Crystal  Symmetry  Case  Theory  Remark  Result  experiment
BaPdS2  Cmcm  -  r2SCAN  -  shear modulus (Hill average) 18.94 GPa; Young's modulus (Hill average) 49.93 GPa; Poisson's ratio (Hill average) 0.318; longitudinal speed of sound in a polycrystal 3.785 km/s; transverse speed of sound in a polycrystal 1.956 km/s; elastic Debye temperature 220.6 K  -
Cd2SnO4  Pbam  Cu substituting for Sn, 1 in 4  r2SCAN  -  lattice constant a 5.577 Å; lattice constant b 9.806 Å; lattice constant c 3.171 Å; mean distance from the doped site to its 6 nearest neighbours 1.983 Å; change in volume per atom -2.358 %  -
NbO₈V₃  Pm  -  r2SCAN  -  density of states within about 0.4 eV of the Fermi level 0.232 states/eV per atom; spin polarisation near the Fermi level 98.10 %; largest spin moment on one atom 1.478 μB  -
BiIn  P4/nmm  point defect P(In), sublattice concentration 1/16  r2SCAN  doubtful: it includes the strain energy of another functional's geometry  substitution energy 0.84 eV  -
A15 Nb3Pt  Pm-3n  Y substituting for Pt, 1 in 8  PBEsol  -  substitution energy 3.57 eV  -
CaPZr(100) slab  P4/nmm  film thickness 14.4 Å  HSE06  -  calculated band gap 0.00 eV  -
SnTe₈Ti₄  F4̄3m  -  PBEsol+DMFT  -  largest lasting moment of a d shell in the paramagnet 0.441 μB; largest instantaneous moment of a d shell 1.653 μB; mass enhancement of the quasiparticles 1.464  -
AgC4N3  Cm  Se substituting for C (site 3 of 3), 1 in 16  N12-SX  -  calculated widest gap near the Fermi level 1.804 eV; calculated gap between filled and empty levels 1.757 eV  -
AlGa₃Mg₂O₈  R3̄m  -  SG4  -  mean electron effective mass 0.30 electron masses  -
Ba₂O₄Si  P2₁/m  -  LDA  doubtful: it includes the strain energy of another functional's geometry  formation energy -3.19 eV per atom  Ba2O4Si (Pnma): formation enthalpy -544.8 kcal/mol
CoMn₂Zn  -  (110) surface slab, about 8 Å thick, with germanium in place of the outermost zinc  r2SCAN  -  net magnetic moment 2.01 μB per atom  -
Ag₂AlCu₂GaTi₂  P4̄m2  -  LDA  doubtful: the cells may differ in a second way, such as a distortion that only some of them made, so their differences needn't come from the stated change  density of states within about 0.4 eV of the Fermi level 0.603 states/eV per atom  -
In₃Mg₄  P6₃/m  point defect Ag(Mg) (next to 9 In and 3 Mg), sublattice concentration 1/16  r2SCAN  -  lattice constant a 8.308 Å; lattice constant c 5.326 Å; mean distance from the doped site to its 12 nearest neighbours 3.166 Å; change in volume per atom -1.024 %  -
Al₂B₄N₅P  R3  -  PET-MAD-S 1.6+D3(BJ) (machine-learned potential)  -  elastic constant C44 8.14 GPa; Poisson's ratio (Hill average) 0.260  -
Cl₆LiTiTl₂  R3̄  neutral point defect V(Ti), 40-atom simulation cell  r2SCAN  -  density of states within about 0.4 eV of the Fermi level 0.002 states/eV per atom; net spin moment of the cell 0.000 μB; largest spin moment on one atom 0.000 μB  -
MgPt2Ni  P4/mmm  neutral Ni vacancy, 32-atom cell, from the pure elements  PET-OMat-S (machine-learned potential)  -  formation energy 0.95 eV  -
AgCdInMgS₄  Cm  -  MS2  doubtful: it includes the strain energy of another functional's geometry  energy of mixing from Mg2AgInS4 and Cd2AgInS4 in the Cm structure -0.839 meV/atom  -
filled β-Mn-type Mo₃NPd₂(001) slab  -  film thickness 8.5 Å  r2SCAN  -  mean distance to the nearest neighbour 2.223 Å; distance between the film's outermost nuclei 7.863 Å; shortest distance between two atoms 1.920 Å  -
CoCu₂RuTi₄(110) slab  P4mm  film thickness 6.5 Å  r2SCAN  doubtful  density of states within about 0.2 eV of the Fermi level 0.817 states/eV per atom; spin polarisation near the Fermi level -6.01 %; largest spin moment on one atom 1.511 μB  -
Ta5MoN6  P31m  neutral N vacancy (next to 5 Ta), 36-atom cell, from the pure elements  r2SCAN+SOC  doubtful: it includes the strain energy of another functional's geometry  formation energy 3.31 eV  -
Au₈Rh  I4/mmm  -  vdW-DF3-opt1  -  density of states within about 0.2 eV of the Fermi level 0.507 states/eV per atom  -
Ba₃Os₂P₆Rh₃Ru  F222  -  r2SCAN  -  density 7.671 g/cm³; mean distance to the nearest neighbour 2.545 Å; lattice constant a 5.640 Å; lattice constant b 12.59 Å; lattice constant c 16.92 Å; mean distance from Ru to its 4 nearest neighbours 2.335 Å  -
BaO₅Se₂  C2/c  neutral point defect V(O) (site 3 of 3), relative to the pure elements, supercell of 32 atoms  HSE06+D3(BJ)  doubtful: it includes the strain energy of another functional's geometry  formation energy 2.57 eV  -
Fe2Pd8Au  -  (001) film, about 12 Å thick (on the ordered crystal's own axes)  HSE06  doubtful: the cells may be in different spin or electronic states, so their differences needn't come from the stated change  net magnetic moment 0.87 μB per atom  -
Al₂BaSn₂  P4/nmm  -  rev-vdW-DF2  doubtful  density of states within about 0.2 eV of the Fermi level 0.390 states/eV per atom  -
GeSiCSn  Pm  neutral C vacancy (next to 1 Si), 32-atom cell  r2SCAN  -  largest shift of a host atom 0.359 Å  -
Hf4CoBi2  C2/c  Ir substituting for Co, 1 in 4  SG4  -  density of states within about 0.4 eV of the Fermi level 0.761 states/eV per atom  -
Nb₄Ta₃Zr  P4/mmm  point defect Na(Zr), sublattice concentration 1/4  HISS  -  density of states within about 0.4 eV of the Fermi level 1.073 states/eV per atom  -
Ca₂LaO₆Ta  Pc  point defect Ag(Ca) (4-fold site), sublattice concentration 1/8  r2SCAN  -  net spin moment of the cell 1 μB; largest spin moment on one atom 0.386 μB  -
BaAgZn2  R3m  (11-20) surface, 6.7 Å film  HSE06  doubtful: it includes the strain energy of another functional's geometry  surface energy 0.59 J/m²  -
Nb₄Se₁₀W  Cm  neutral point defect V(Se) (site 6 of 10), relative to the pure elements, supercell of 45 atoms  r2SCAN  doubtful: it includes the strain energy of another functional's geometry  formation energy 2.25 eV  -
AgKSe(100) slab  P4/nmm  film thickness 17.8 Å  PBEsol  -  ionization potential 3.54 eV  -